Computed values

- intermetallic Zr3W2 (space group I4/mmm), +0.8% axial strain in the [001] direction: MACE-MPA-0 (machine-learned potential) E_strain 0.386 meV atom⁻¹, uniaxial stress (tension positive) 0.830 GPa
- intermetallic NbNi7 (space group Fm-3m): DFT (r2SCAN) D(E) averaged from about 0.2 eV below to about 0.2 eV above EF 0.882 states/eV per atom, spin polarization around the Fermi energy -72.24 %, highest spin moment of any atom 0.955 μB
- Ba2CoZnN (barium cobalt zinc nitride) (space group P4/mmm): hybrid DFT (HSE06) volume per atom 24 Å³ per atom
- intermetallic Nb5W4 (space group I4/mmm), (001)-plane biaxial strain: -1.5%, cell clamped out of plane: LAK D(E) averaged from about 0.2 eV below to about 0.2 eV above EF 0.757 states/eV per atom
- CaIr2In2 (space group I4/mmm), started as I4/mmm: rMS-RPBEl ΔHf -0.2 eV atom⁻¹
- intermetallic TiTcNiAl (space group F-43m): MS2 volume per atom 13 Å³ per atom
- lithium aluminum selenide (space group I-42d), -2.4% axial strain in the [100] direction: TASK effective mass of electrons 0.40 m_e
- Hf6AlGa2N3 (space group C2/m): DFT (LDA) D(E) averaged from about 0.4 eV below to about 0.4 eV above EF 0.341 states/eV per atom